Simulation summary

When the (11-20) surface of TaWMo2P4 [P3m1] (8.1 Å film) is calculated with r2SCAN, the ⟨dNN⟩ is 2.417 Å, the separation of the film's two opposite outermost atomic planes is 6.792 Å and the minimum nearest-neighbour distance is 2.363 Å.